Simulation summary

r²SCAN + SOC predicts that positive charge carriers (holes) in Li2NaAsO4 (space group Pmn2_1, no. 31) (remark: The holes are so heavy that they may hop rather than move in bands, which the calculation assumes) has a S at carrier concentration 1e+18 cm⁻³ and T = 900 K of 900 uV/K, a S at carrier concentration 1e+19 cm⁻³ and T = 900 K of 702 uV/K, a S at carrier concentration 1e+20 cm⁻³ and T = 900 K of 504 uV/K and a S at carrier concentration 1e+21 cm⁻³ and T = 900 K of 307 uV/K.

r²SCAN + SOC gives positive charge carriers (holes) in SnZrTe4 (space group Cmc2_1, no. 36) (remark: The undoped crystal's own electrons and holes change the coefficient by 10 μV/K or more up to 10¹⁹ per cm³ at 600 K and up to 10²⁰ at 900 K, and the second set's often at heavier doping and lower temperature too. Those values hang on the gap, and on giving electrons and holes the same relaxation time. r2SCAN usually makes a gap too narrow. HSE06 gives these bands a gap of 0.50 eV) a S at carrier concentration 1e+18 cm⁻³ and T = 900 K of 32 uV/K, a S at carrier concentration 1e+19 cm⁻³ and T = 900 K of 97 uV/K, a S at carrier concentration 1e+20 cm⁻³ and T = 900 K of 163 uV/K and a S at carrier concentration 1e+21 cm⁻³ and T = 900 K of 73 uV/K.

r²SCAN + SOC predicts that positive charge carriers (holes) in SnN2S2 (space group C2/m, no. 12) has a S at carrier concentration 1e+18 cm⁻³ and T = 900 K of 792 uV/K, a S at carrier concentration 1e+19 cm⁻³ and T = 900 K of 594 uV/K, a S at carrier concentration 1e+20 cm⁻³ and T = 900 K of 395 uV/K and a S at carrier concentration 1e+21 cm⁻³ and T = 900 K of 198 uV/K.

HSE06 + SOC predicts that positive charge carriers (holes) in nalipoite (Li2NaPO4) (remark: The holes are so heavy that they may hop rather than move in bands, which the calculation assumes) has a S at carrier concentration 1e+18 cm⁻³ and T = 900 K of 876 uV/K, a S at carrier concentration 1e+19 cm⁻³ and T = 900 K of 678 uV/K, a S at carrier concentration 1e+20 cm⁻³ and T = 900 K of 480 uV/K and a S at carrier concentration 1e+21 cm⁻³ and T = 900 K of 282 uV/K.

r²SCAN + SOC predicts that electron carriers in ZnSeO3 (zinc selenite) (space group Pnma, no. 62) has a S at carrier concentration 1e+18 cm⁻³ and T = 900 K of -745 uV/K, a S at carrier concentration 1e+19 cm⁻³ and T = 900 K of -547 uV/K, a S at carrier concentration 1e+20 cm⁻³ and T = 900 K of -350 uV/K and a S at carrier concentration 1e+21 cm⁻³ and T = 900 K of -166 uV/K.

r²SCAN + SOC gives positive charge carriers (holes) in BiCoZr (space group F-43m, no. 216) (remark: The undoped crystal's own electrons and holes change the coefficient by 10 μV/K or more up to 10¹⁹ per cm³ at 900 K, and the second set's often at heavier doping and lower temperature too. Those values hang on the gap, and on giving electrons and holes the same relaxation time. HSE06 gives these bands a gap of 1.24 eV) a S at carrier concentration 1e+18 cm⁻³ and T = 900 K of 317 uV/K, a S at carrier concentration 1e+19 cm⁻³ and T = 900 K of 643 uV/K, a S at carrier concentration 1e+20 cm⁻³ and T = 900 K of 464 uV/K and a S at carrier concentration 1e+21 cm⁻³ and T = 900 K of 271 uV/K.

HSE06 + SOC gives positive charge carriers (holes) in post-perovskite magnesium metagermanate (space group Cmcm, no. 63) a S at carrier concentration 1e+18 cm⁻³ and T = 900 K of 859 uV/K, a S at carrier concentration 1e+19 cm⁻³ and T = 900 K of 661 uV/K, a S at carrier concentration 1e+20 cm⁻³ and T = 900 K of 463 uV/K and a S at carrier concentration 1e+21 cm⁻³ and T = 900 K of 273 uV/K.

r²SCAN + SOC predicts that electron carriers in CaB4O6F2 (space group P-1, no. 2) has a S at carrier concentration 1e+18 cm⁻³ and T = 900 K of -585 uV/K, a S at carrier concentration 1e+19 cm⁻³ and T = 900 K of -387 uV/K, a S at carrier concentration 1e+20 cm⁻³ and T = 900 K of -199 uV/K and a S at carrier concentration 1e+21 cm⁻³ and T = 900 K of -58 uV/K.